Simulation summary

indium gallium zinc oxide in P2/m, (Ga_Zn–Li_Zn) defect complex, Ga and Zn ordered in rows, charge 0 by DFT (r2SCAN) (remark: such values missed their lab check) => ΔEB(O 1s) w.r.t. perfect bulk (initial-state approx., 1 atom, 1.4 Å from defect center) 0.05 eV, ΔEB(O 1s) w.r.t. perfect bulk (initial-state approx., 1 atom, 1.5 Å from defect center) 0.14 eV, oxygen 1s initial-state chemical shift in binding energy, referenced to the perfect lattice and averaged over the 2 atoms in the lower-valued of 2 distinct sets lying 2.7 Å from the centre of the defect -0.46 eV, oxygen 1s initial-state chemical shift in binding energy, referenced to the perfect lattice and averaged over the 2 atoms in the higher-valued of 2 distinct sets lying 2.7 Å from the centre of the defect 0.29 eV, ΔEB(O 1s) w.r.t. perfect bulk (initial-state approx., 1 atom, 3.3 Å from defect center) -0.52 eV, ΔEB(O 1s) w.r.t. perfect bulk (initial-state approx., 1 atom, 3.4 Å from defect center) 0.24 eV